{"formula": "LaPd2In5", "sg": "Immm", "xc": "r2SCAN", "La 5d contribution to N(E_F) in states per eV per La atom": 0.59, "La 4f contribution to N(E_F) in states per eV per La atom": 0.13, "Pd 4d contribution to N(E_F) in states per eV per Pd atom": 0.19, "In 5s contribution to N(E_F) in states per eV per In atom": 0.070, "In 5p contribution to N(E_F) in states per eV per In atom": 0.25}
{"formula": "Sr3RhSn2", "sg": "Pnma", "xc": "r2SCAN", "Sr 4d contribution to N(E_F) in states per eV per Sr atom": 0.30, "Rh 4d contribution to N(E_F) in states per eV per Rh atom": 0.69, "Sn 5s contribution to N(E_F) in states per eV per Sn atom": 0.012, "Sn 5p contribution to N(E_F) in states per eV per Sn atom": 0.68}
{"formula": "TiV2Ir", "sg": "F-43m", "xc": "r2SCAN", "Ti 3d contribution to N(E_F) in states per eV per Ti atom": 0.50, "V 3d contribution to N(E_F) in states per eV per V atom": 0.63, "Ir 5d contribution to N(E_F) in states per eV per Ir atom": 0.17}
{"formula": "Cs2Tl3Sb", "sg": "C2/c", "xc": "r2SCAN", "Tl 6s contribution to N(E_F) in states per eV per Tl atom": 0.029, "Tl 6p contribution to N(E_F) in states per eV per Tl atom": 0.41, "Sb 5s contribution to N(E_F) in states per eV per Sb atom": 0.011, "Sb 5p contribution to N(E_F) in states per eV per Sb atom": 0.70}
{"formula": "Sc2Ni3IrGe4", "sg": "P-4m2", "xc": "r2SCAN", "Sc 3d contribution to N(E_F) in states per eV per Sc atom": 0.70, "Ni 3d contribution to N(E_F) in states per eV per Ni atom": 0.34, "Ir 5d contribution to N(E_F) in states per eV per Ir atom": 0.45, "Ge 4s contribution to N(E_F) in states per eV per Ge atom": 0.022, "Ge 4p contribution to N(E_F) in states per eV per Ge atom": 0.23}
{"formula": "La6OsPt2Cl3", "sg": "C2/m", "xc": "r2SCAN+rVV10", "La 5d contribution to N(E_F) in states per eV per La atom": 0.85, "La 4f contribution to N(E_F) in states per eV per La atom": 0.10, "Os 5d contribution to N(E_F) in states per eV per Os atom": 0.059, "Pt 5d contribution to N(E_F) in states per eV per Pt atom": 0.053, "Cl 3p contribution to N(E_F) in states per eV per Cl atom": 0.032}
{"formula": "Sc2HfRh5B2", "sg": "P4/mbm", "xc": "r2SCAN", "Sc 3d contribution to N(E_F) in states per eV per Sc atom": 0.13, "Hf 5d contribution to N(E_F) in states per eV per Hf atom": 0.18, "Rh 4d contribution to N(E_F) in states per eV per Rh atom": 0.20, "B 2p contribution to N(E_F) in states per eV per B atom": 0.10}
{"formula": "MgPt7Ge2Bi2", "sg": "I4/mmm", "xc": "r2SCAN", "Pt 5d contribution to N(E_F) in states per eV per Pt atom": 0.37, "Ge 4s contribution to N(E_F) in states per eV per Ge atom": 0.056, "Ge 4p contribution to N(E_F) in states per eV per Ge atom": 0.36, "Bi 6s contribution to N(E_F) in states per eV per Bi atom": 0.052, "Bi 6p contribution to N(E_F) in states per eV per Bi atom": 0.43}
{"formula": "CaLa2Cu", "sg": "P4mm", "xc": "r2SCAN", "Ca 3d contribution to N(E_F) in states per eV per Ca atom": 0.58, "La 5d contribution to N(E_F) in states per eV per La atom": 1.23, "La 4f contribution to N(E_F) in states per eV per La atom": 0.12, "Cu 3d contribution to N(E_F) in states per eV per Cu atom": 0.099}
{"formula": "YFe3Ge2", "sg": "P6_3/mmc", "xc": "r2SCAN", "Y 4d contribution to N(E_F) in states per eV per Y atom": 0.55, "Fe 3d contribution to N(E_F) in states per eV per Fe atom": 0.70, "Ge 4s contribution to N(E_F) in states per eV per Ge atom": 0.024, "Ge 4p contribution to N(E_F) in states per eV per Ge atom": 0.24}
{"formula": "Ca2Au7In", "sg": "P-4m2", "xc": "r2SCAN", "Ca 3d contribution to N(E_F) in states per eV per Ca atom": 0.26, "Au 5d contribution to N(E_F) in states per eV per Au atom": 0.066, "In 5s contribution to N(E_F) in states per eV per In atom": 0.11, "In 5p contribution to N(E_F) in states per eV per In atom": 0.49}
{"formula": "Ca2RhGa2", "sg": "C2/m", "xc": "r2SCAN", "Ca 3d contribution to N(E_F) in states per eV per Ca atom": 0.29, "Rh 4d contribution to N(E_F) in states per eV per Rh atom": 0.35, "Ga 4s contribution to N(E_F) in states per eV per Ga atom": 0.031, "Ga 4p contribution to N(E_F) in states per eV per Ga atom": 0.52}
{"formula": "TaNi4B2", "sg": "Cmmm", "xc": "r2SCAN", "Ta 5d contribution to N(E_F) in states per eV per Ta atom": 0.80, "Ni 3d contribution to N(E_F) in states per eV per Ni atom": 0.87, "B 2p contribution to N(E_F) in states per eV per B atom": 0.19}
{"formula": "Sc3Fe2Sn4", "sg": "C2/m", "xc": "r2SCAN", "Sc 3d contribution to N(E_F) in states per eV per Sc atom": 0.59, "Fe 3d contribution to N(E_F) in states per eV per Fe atom": 0.59, "Sn 5s contribution to N(E_F) in states per eV per Sn atom": 0.012, "Sn 5p contribution to N(E_F) in states per eV per Sn atom": 0.20}
{"formula": "DyNiZn", "sg": "P-62m", "xc": "r2SCAN", "Dy 5d contribution to N(E_F) in states per eV per Dy atom": 0.95, "Ni 3d contribution to N(E_F) in states per eV per Ni atom": 0.45, "Zn 3d contribution to N(E_F) in states per eV per Zn atom": 0.010}
{"formula": "CsK2(CO3)2", "sg": "C2/m", "xc": "r2SCAN", "C 2p contribution to N(E_F) in states per eV per C atom": 0.001, "O 2p contribution to N(E_F) in states per eV per O atom": 1.15}